Calculated properties

SCAN run on SiGeS2Se2 (space group Imma, orthorhombic) (remark: doubtful: it includes the strain energy of another functional's geometry) finished: mixing enthalpy with respect to Cmmm SiSSe and Cmmm GeSSe = -0.014 meV atom⁻¹